DFT results

crystal; symmetry; system; theory; remark; result; experiment
Au on W's site in free-standing monolayer 2H-WSe2; -; -; rev-vdW-DF2; such values missed their lab check; "(-1/-2) CTL above the VBM 1.95 eV; (-1/-2) CTL below the CBM -0.35 eV; charge-state transition energy E(-1/-2) on the absolute vacuum scale -3.36 eV"; -
cubic zinc telluride; -; P_Zn center; r2SCAN+rVV10 with HSE06 band edges; spin-orbit coupling matters here, and is left out; "(+1/0) CTL above the VBM 1.10 eV; (+1/0) CTL below the CBM 1.22 eV; (-2/-3) CTL above the VBM 2.02 eV; (-2/-3) CTL below the CBM 0.30 eV"; -
sellaite (magnesium difluoride); -; N_F center; G0W0 from r2SCAN + r2SCAN relaxation energies; "an unsure finite-size correction; a charge may not be stable; the host's gap may be too narrow; not converged with the cell's size; not checked against measurements"; (+3/+2) CTL above the VBM 3.48 eV; -
α-Si3N4; P31c; interstitial Fe; G0W0 from r2SCAN + r2SCAN relaxation energies; "a lower state may be missing; less sure for a partly filled d or f shell; the host's gap may be too narrow; not converged with the cell's size; not checked against measurements"; (-2/-3) CTL above the VBM 5.71 eV; -
quartz (silicon dioxide); P3221, #154; B_Si center, M_tot = 2 μ_B at q = +1, M_tot = 1 μ_B at q = 0, metastable state at q = 0; HSE06; the same atoms are lower as another defect; "(+1/0) CTL above the VBM 0.41 eV; (+1/0) CTL below the CBM 7.41 eV"; -
ordered Ga0.125Al0.875N; Cm, #8; W_Al center, alloy with ordered site occupancy, 4b crystallographic site with 4 adjacent nitrogen atoms, 1.89 Å away on average; r2SCAN with HSE06 band edges; "spin-orbit coupling matters here, and is left out; less sure for a partly filled d or f shell; the host's gap may be too narrow"; "(+2/+1) CTL above the VBM 2.30 eV; (+2/+1) CTL below the CBM 2.93 eV; (+1/0) CTL above the VBM 4.00 eV; (+1/0) CTL below the CBM 1.23 eV"; -
vacancy of S beside a vacancy of S in the same plane in free-standing monolayer WSSe (Janus 2H); -; -; HSE06; such values missed their lab check; "(0/-1) CTL above the VBM 1.83 eV; (0/-1) CTL below the CBM 0.41 eV; charge-state transition energy E(0/-1) on the absolute vacuum scale -3.99 eV"; -
monoclinic HfO2; P21/c; Re on Hf's site, in its lowest form at each charge; DD-r2SCAN; not checked against measurements; "(+1/0) CTL above the VBM 3.31 eV; linear pressure coefficient of ε(+1/0) − E_VBM 38 meV/GPa; pressure coefficient of EC − ε(+1/0) -30 meV/GPa"; -
fluorite calcium difluoride; -; Ga_Ca center; G0W0 from r2SCAN + r2SCAN relaxation energies; "the host's gap may be too narrow; not converged with the cell's size; not checked against measurements"; (+1/-1) CTL above the VBM 7.17 eV; -
rutile stannic oxide; P42/mnm, #136; Cl_O center; HSE06 + a hydrogenic model with r2SCAN's band mass; "the host's gap may be too narrow; this method missed its lab check"; "(+1/0) CTL above the VBM 2.84 eV; (+1/0) CTL below the CBM 0.03 eV"; SnO2 (rutile, P42/mnm): defect level below the conduction band = 0.12 eV (for Cl, donor)
diamond cubic elemental silicon; -; Ag_Si center, spin-polarized, total moment 1 μB at charge state 0 and 2 μB at charge state -1; HISS; "the spin is unsure; this method missed its lab check"; "(0/-1) CTL above the VBM 0.84 eV; (0/-1) CTL below the CBM 0.58 eV"; Si (Fd-3m): defect level above the valence band = 0.34 eV (for Ag, 300 K, acceptor), defect level below the conduction band = 0.54 eV (for Ag, acceptor, substitutional)
N_O in amorphous In-Ga-Zn-O (In:Ga:Zn = 1:1:2); -; mean value over the sites; r2SCAN; "a learned potential made the glass; not checked against measurements, and a related check on crystals missed"; (+1/-1) CTL above the VBM 0.53 eV; -
A-type lanthanum(III) oxide; -; C_O center, minimum-energy configuration at every charge state; DD-r2SCAN; not checked against measurements; "(0/-1) CTL above the VBM 3.56 eV; linear pressure coefficient of ε(0/-1) − E_VBM 7 meV/GPa; pressure coefficient of EC − ε(0/-1) -4 meV/GPa"; -
ordered In0.75Al0.25As; P-43m, #215; P_In center, ordered alloy; HSE06; spin-orbit coupling matters here, and is left out; "(+2/+1) CTL above the VBM 0.70 eV; (+2/+1) CTL below the CBM 0.34 eV; (+1/0) CTL above the VBM 0.95 eV; (+1/0) CTL below the CBM 0.09 eV"; -
Ge_S in free-standing monolayer 2H-WS2; -; -; dielectric-dependent range-separated hybrid r2SCAN; such values missed their lab check; "(+1/0) CTL above the VBM 0.36 eV; (+1/0) CTL below the CBM 2.57 eV; charge-state transition energy E(+1/0) on the absolute vacuum scale -6.07 eV; (0/-1) CTL above the VBM 1.62 eV; (0/-1) CTL below the CBM 1.31 eV; charge-state transition energy E(0/-1) on the absolute vacuum scale -4.82 eV"; -
ScAl7N8; Cm; Mg on Al's site, an ordered alloy, on the 2a site with 4 N neighbours at a mean 1.91 Å; r2SCAN with HSE06 band edges + a polaron self-interaction correction; "the host's gap may be too narrow; this method missed its lab check"; "(0/-1) CTL above the VBM 1.11 eV; (0/-1) CTL below the CBM 4.24 eV"; -